Computed values

According to LAK on r2SCAN geometries, a Zn atom (bonded to 4 O; 3.88 Å from the defect) at interstitial H (charge +1; as a hydroxyl; nearest metals Zn at 2.4 Å, In at 2.6 Å, In at 2.7 Å, Zn at 2.9 Å and Zn at 3.0 Å) in a-InGaZnO4 model prepared by cooling at 3 K/ps (remark: such values missed their lab check; a learned potential made the glass) has a ⁶⁷Zn quadrupole coupling C_Q (eQV_zz/h) of 35.5 MHz.